First-principles data

r2SCAN predicts that argon in an interstitial position (Arᵢ) in ScAl₇N₈ (space group Cm, no. 8) (an ordered alloy) (remark: the guest may have taken a host atom's site; this charge state isn't settled) has a nearest-neighbour Ar–Al distance, charge state +4 of 2.50 Å.